r2SCAN gives a (10-10) slab of yttrium germanide (Y$_2$Ge) [P-62m, hexagonal] a surface energy of 0.96 J m⁻².